Computed values

## GaMg3 (Pm-3m, #221), (111) surface, d_slab = 12.5 Å
r2SCAN+SOC results
surface energy: 0.60 J/m^2

## InN3ScY (P4/nmm, #129), (100) surface, d_slab = 8.3 Å
PET-OMAD-S+D3(BJ) (machine-learned potential) results
surface energy: 2.71 J/m^2

## F6PdRb2 (Fm-3m, #225), (111) surface, d_slab = 9.9 Å
BEEF-vdW results
remark: doubtful: it includes the strain energy of another functional's geometry
surface energy: 0.17 J/m^2

## CaMg5Sn6 (C2/m, #12), (010) surface, d_slab = 7.2 Å
MACE-MPA-0 (machine-learned potential) results
remark: doubtful
surface energy: 0.53 J/m^2

## HgS3Sn2 (I4/mmm, #139), (100) surface, d_slab = 8.1 Å
DFT (r2SCAN) results
surface energy: 0.04 J/m^2

## YHOSe (P21/m), (110) surface, 12.5 Å film
DFT (LDA) results
remark: doubtful: it includes the strain energy of another functional's geometry
surface energy: 1.00 J/m^2

## PtTe5 (P2/m), (100) surface, 5.1 Å film
vdW-DF3-opt2 results
remark: doubtful: it includes the strain energy of another functional's geometry
surface energy: 0.43 J/m^2

## NpO2 (Fm-3m), (311) surface, 8.0 Å film
PBEsol+SOC results
surface energy: 1.70 J/m^2